Computed values

harmonic transition-state theory on r²SCAN+rVV10//rev-vdW-DF2 gives the CH3CH2I* → CH3CHI* + H* step on ruthenium(0001) carrying 3.1 preadsorbed N,N'-dimethylacetamidinate (Me-amd) ligands per nm² (1.59 nm² cell, Me-amd: N,N'-dimethylacetamidinate) (remark: the same calculation in rev-vdW-DF2 missed its lab check on clean surfaces' barriers; the barrier may be too high, as the path starts above the reactants' lowest state; further bonds break past the saddle) a log10(kf/s⁻¹) at 200 °C of -5.2, a log10(kf/s⁻¹) at 300 °C of -2.1, a log10(kf/s⁻¹) at 400 °C of 0.0, a log10(k_rev/s⁻¹) at 300 °C, per site at unit coverages of 9.2 and a log10 of the unblocked reaction probability per gas-surface encounter at 300 °C (no blocking by the layer) of -10.8.
harmonic transition-state theory on rev-vdW-DF2 predicts that the reaction CH3NH2* → CH2NH2* + H* on Al/Cu-terminated θ-CuAl2(101) (remark: this method missed its lab check on barriers) has a log10(kf/s⁻¹) at 200 °C of -3.9, a log10(kf/s⁻¹) at 300 °C of -1.2, a log10(kf/s⁻¹) at 400 °C of 0.8, a log10(k_rev/s⁻¹) at 300 °C, per site at unit coverages of 1.6 and a log10 of the reactive sticking probability at 300 °C of -8.8.